DFT (PBEsol) run on hcp yttrium (P6₃/mmc), (101̄0) facet, film thickness 9.3 Å finished: density of states N(E) averaged over approximately EF ± 0.2 eV = 1.984 states/eV per atom